Simulation summary

Formula  Symmetry  Functional  Volume [Å³ per atom]
TiWO5  I4mm  PBE  17.7